Computed values

According to PBE, a Ni<sub>3</sub>IrGe<sub>2</sub>Si<sub>2</sub>(100) slab in I4mm (slab thickness = 9.3 Å) has a mean distance to the nearest neighbour of 2.366 Å, a distance between the film's outermost nuclei of 7.374 Å and a shortest distance between two atoms of 2.305 Å.